First-principles data

crystal & space group & case & theory & result & lab value \\
\hline
ZnCd$_{2}$SeTe$_{2}$ & Imm2 & +3% biaxial strain in the (100) plane & PBEsol & volume 31 Å³ per atom & - \\
h-boron nitride & P6$_{3}$/mmc & +2% biaxial strain in the (0001) plane, other dimensions held & HSE06@PBE & computed band gap 4.6 eV & unstrained BN (h-BN, P63/mmc): band gap = 5.9 eV (approximate) \\
NiRu & P4/mmm & - & revPBE & density of states within about 0.2 eV of the Fermi level 1.432 states/eV per atom; mean Fermi velocity 3.638 10⁵ m/s & - \\
AlNiIrPt & R3m & - & PBE & volume 14 Å³ per atom & - \\
TiSiC$_{2}$ & P3m1 & P3m1 order with 38% unlike pairs & PBE & volume 12 Å³ per atom & - \\
lanthanum yttrium oxide & P3m1 & +1% uniaxial strain along [0001] & PBEsol & mean transverse strain -0.253 % & - \\
ZrHfN$_{2}$ & P4/mmm & - & PBEsol & volume 12 Å³ per atom & - \\
manganese(II) selenide & R$\bar{3}$m & -2% biaxial strain in the (0001) plane & WC & net magnetic moment 0.0 μB per atom & - \\